DFT results

compound & space group & case & functional & largest persistent d-electron local moment in the paramagnet [μ_B] & max. d-shell μ$_{inst}$ [μ_B] \\
\hline
Hf4NbC5 & C2/m & neutral Hf vacancy (site 1 of 2), 30-atom cell & PBEsol+DMFT & 0.043 & 1.639 \\